Computed values

interstitial F at the Σ11 (113)[11̄0] symmetric tilt grain boundary in fluorite CoSi₂, 1 solute atom per 0.94 nm² by DFT (PBEsol) (remark: not checked against measurements) => segregation energy for the energetically preferred site, interstitial solute in bulk CoSi₂ as reference (negative = stable segregation) -2.86 eV
hydrogen incorporated interstitially at the coincidence phase boundary between (111)-oriented CoSi₂ and (111)-oriented cubic (3C) SiC with each terminated by Si, areal solute density 1/1.10 nm⁻², commensurate 9:13 surface cells, θ = 13.9°, ε(SiC) = 1.5%, 1.5% by RPBE (remark: not checked against measurements; an idealized interface, with no sites tried inside the SiC) => segregation energy for the energetically preferred site, interstitial solute in bulk CoSi₂ as reference (negative = stable segregation) -1.05 eV